DFT results

Task: estimate the RPBE//rev-vdW-DF2 result for SiH₂I adsorbed on the Cp-precovered, Ni/Si-terminated NiSi(111) surface (1.9 Cp/nm²) (A = 1.54 nm²) (remark: the same calculation in rev-vdW-DF2 missed its lab check on clean surfaces; the clean surface's cell may differ in width).
Answer: change in adsorption energy relative to the clean surface (positive = weaker binding) 0.01 eV